DFT results

Compound & System & Theory & Remark & Arrhenius activation energy of molecular desorption (250 °C) [eV] & Log10 of the rate constant of molecular desorption in s⁻¹ (150 °C) & Log10 of the rate constant of molecular desorption in s⁻¹ (250 °C) & Log10 of the rate constant of molecular desorption in s⁻¹ (350 °C) & Log10 of the rate constant of molecular desorption in s⁻¹ (450 °C) \\
\hline
amorphous SiO2 with 4.1 OH per nm² & tricarbonyl(1,3-cyclohexadiene)ruthenium adsorbed, 1.45 nm² cell & transition-state theory on HSE06-D3(BJ)//r²SCAN+rVV10 & not checked against measurements; one patch of a glass that a learned potential made; the slab has a lower form & 0.93 & 7.9 & 10.1 & 11.5 & 12.5 \\
a-Si$_{3}$N$_{4}$ with an areal density of 4.3 per nm² for NH$_{2}$ and 4.3 per nm² for NH & trihydrido(trimethylamine)aluminium adsorbed, 1.16 nm² surface unit cell & transition-state theory on HSE06-D3(BJ)//r²SCAN+rVV10 & not checked against measurements; one patch of a glass that a learned potential made; the slab has a lower form & 1.10 & 4.4 & 7.0 & 8.6 & 9.8 \\
a-Al$_{2}$O$_{3}$ with an OH site density of 7.2 sites/nm² & N,N-dimethylaniline adsorbed, 1.11 nm² surface unit cell & transition-state theory on rev-vdW-DF2//r²SCAN+rVV10 & not checked against measurements; one patch of a glass that a learned potential made; the slab has a lower form & 1.12 & 6.0 & 8.6 & 10.3 & 11.5 \\
Ru (0001), bare & octylphosphonic acid adsorbed, 1.57 nm² surface unit cell & transition-state theory on optB88-vdW//r²SCAN+rVV10 & not checked against measurements; crowded by its periodic images & 2.09 & -4.6 & 0.2 & 3.4 & 5.7 \\